Simulation summary

Compound  Symmetry  Case  Functional  Remark  Result
Cu₃FeSe₄  P-43m, No. 215  -  PBEsol+DMFT  -  highest long-lived on-site d-electron moment in the paramagnetic (PM) phase 2.417 μB; highest instantaneous on-site magnetic moment of the d electrons 2.740 μB
La₄SeS₃O₄  Cm, No. 8  -  PBEsol  -  average volume per atom 19.2 Å^3/atom
K₂HgCl₄  C2/m, No. 12  -  SCAN+rVV10  doubtful: it includes the strain energy of another functional's geometry  enthalpy of formation -1.62 eV per atom
Ce₂In  -  slab model of the (11-20) surface, about 8 Å thick, with La for the outermost Ce  PBEsol  -  net magnetic moment μ 0.38 μB per atom